Simulation summary

trigonal Li2LuAsS in P3m1 by DFT (r2SCAN) → G 43.1 GPa, Young's modulus of elasticity 103 GPa
tetragonal Mn3Ni2PtAs3 in I-4m2 by DFT (r2SCAN) → G 39 GPa, Young's modulus of elasticity 107 GPa
triclinic BaBe2V2O8 in P-1 by r2SCAN+rVV10 → G 53 GPa, Young's modulus of elasticity 129 GPa
cubic CeAu2Sn in Fm-3m by DFT (r2SCAN) → G 19 GPa, Young's modulus of elasticity 53 GPa
orthorhombic CsPd2F5 in Imma by r2SCAN+rVV10 → G 12 GPa, Young's modulus of elasticity 34 GPa
Pr2NiCoO6 in R-3 by DFT (r2SCAN) → G 80 GPa, Young's modulus of elasticity 210 GPa
rhombohedral Sr3Zn2Sn2N6 in R-3m by r2SCAN+rVV10 → G 81 GPa, Young's modulus of elasticity 204 GPa
orthorhombic K2P2S6 in Immm by r2SCAN+rVV10 → G 7 GPa, Young's modulus of elasticity 19 GPa
tetragonal Rh4AgZn5 in P4/m by DFT (r2SCAN) → G 73 GPa, Young's modulus of elasticity 193 GPa
tetragonal Fe2CoGe in P4/nmm by DFT (r2SCAN) → G 76 GPa, Young's modulus of elasticity 199 GPa
tetragonal K5Au4Se8Cl in P4/m by DFT (r2SCAN) → G 9 GPa, Young's modulus of elasticity 25 GPa
tetragonal FeTiSbO6 in P42nm by r2SCAN+U → G 108.1 GPa, Young's modulus of elasticity 278 GPa